Calculated properties

We ran hybrid DFT (HSE06) on BeCdS<sub>2</sub> in I-42d and found that its calculated minimum direct band gap is 3.53 eV and its calculated band gap including spin-orbit coupling is 3.51 eV.
We ran r²SCAN+rVV10 on Nb<sub>3</sub>S<sub>2</sub> in I4/mmm and found that its incompressibility is 83 GPa.
We ran DD-RSH-CAM with spin-orbit coupling on GaCdSbSe in Pca2<sub>1</sub> and found that its calculated DD-RSH-CAM minimum direct gap minus fundamental gap is 0.00 eV.
When In<sub>8</sub>Si<sub>7</sub>O<sub>28</sub>As in Cm is calculated with B3LYP, the net magnetization is 0.00 μ_B/atom.